Calculations on V_O⁰ in ClCrO in Pmmn, no. 59 (24-atom cell) with r2SCAN yield a net spin moment of the cell of 24 μB and a largest spin moment on one atom of 2.954 μB. With LDA, we obtain for V_Si⁰ (site 4 of 4) in Ge2Si in P3m1, no. 156 (36-atom cell) (remark: doubtful) a net spin moment of the cell of 0.243 μB and a largest spin moment on one atom of 0.045 μB.